DFT results

With r²SCAN+rVV10, we obtain for a neutral Rh-on-Al antisite (site 4 of 4) in Rh2Ni5Al7 (P2/m, no. 10) (relative to the pure elements, supercell of 28 atoms) (remark: doubtful: it includes the strain energy of another functional's geometry) a defect formation enthalpy ΔH_f of 2.23 eV.